LaCuSb₂(100) in P4/nmm, 6.5 Å film
functional: PBE+D3
E_vac − EF: 4.0 eV

FeNi₂(110) in I4/mmm, 3.6 Å film
functional: AM05
E_vac − EF: 4.5 eV